First-principles data

At the HSE06 on r2SCAN+rVV10 geometries level, layered hexagonal (held flat) AlN with Zn on 16.7% of the cation sites and Ti on 16.7% of the cation sites (clamped to the wurtzite phase's (0001) plane at +3% biaxial strain, one quasi-random Al32Zn8Ti8N48 cell) (remark: not checked against measurements) shows a highest filled level relative to the wurtzite film's (aligned at the anions) of 0.80 eV and a lowest empty level relative to the wurtzite film's (aligned at the anions) of -0.46 eV. According to HSE06 on r2SCAN+rVV10 geometries, AlN with dual cation substitution by Zn (8.33%) and Zr (8.33%) in the layered-hexagonal (h-BN-type) phase, layers held planar (in-plane lattice fixed to that of wurtzite (0001) at +2% biaxial strain, one Al₄₀Zn₄Zr₄N₄₈ special quasirandom structure) (remark: not checked against measurements) has a highest filled level relative to the wurtzite film's (aligned at the anions) of 0.75 eV and a lowest empty level relative to the wurtzite film's (aligned at the anions) of 0.24 eV.